{"formula": "low-density a-InGaZnO₄ (ρ = 4.75 g/cm³)", "case": "O vacancy (charge +1; the missing O was bonded to 3 In; nearest metals In at 2.0 Å, In at 2.2 Å, In at 2.3 Å, Ga at 3.3 Å and Ga at 3.7 Å)", "xc": "HSE", "remark": "not checked against measurements; a learned potential made the glass", "energy relative to the mean of the two neighbouring charge states (positive if this form is never stable) [eV]": 0.42}